Computed values

MnCuSrGe2 [I-4m2, tetragonal], (100) surface plane, 6.3 Å film; HSE06 (remark: doubtful: it includes the strain energy of another functional's geometry); surface energy γ: 1.20 J/m2
YPo [Fm-3m], (10-10) surface, 5.1 Å film; PBEsol; surface energy γ: 0.43 J/m2
SnNi2U [Fm-3m, cubic], (110) surface plane, 4.5 Å film; PET-OMat-S (machine-learned potential); surface energy γ: 1.18 J/m2
Ni2As [Fm-3m, cubic], (111) surface plane, 15.6 Å film; r2SCAN+rVV10; surface energy γ: 1.21 J/m2
AgInBi [F-43m], (110) surface, 12.0 Å film; LDA (remark: doubtful: it includes the strain energy of another functional's geometry); surface energy γ: 0.63 J/m2
GaAuMg2Sr [I4mm, tetragonal], (100) surface plane, 6.6 Å film; PBEsol; surface energy γ: 0.87 J/m2
Sr2AsCl [R-3m, rhombohedral], (11-20) surface plane, 6.7 Å film; r2SCAN+SOC (remark: doubtful: it includes the strain energy of another functional's geometry); surface energy γ: 0.78 J/m2
AgPtLa2Mg4 [Amm2, orthorhombic], (110) surface plane, 9.7 Å film; SCAN+rVV10 (remark: doubtful: it includes the strain energy of another functional's geometry); surface energy γ: 1.31 J/m2
CuSn2 [Fm-3m], (111) surface, 14.8 Å film; PBEsol; surface energy γ: 0.59 J/m2
Ti8C2N3 [C2/m, monoclinic], (110) surface plane, 15.3 Å film; r2SCAN; surface energy γ: 2.57 J/m2
Au2La3As4 [C2/m, monoclinic], (010) surface plane, 8.4 Å film; r2SCAN; surface energy γ: 0.89 J/m2
In4AuNi [P4/mmm, tetragonal], (101) surface plane, 3.7 Å film; AM05 (remark: doubtful: it includes the strain energy of another functional's geometry); surface energy γ: 0.79 J/m2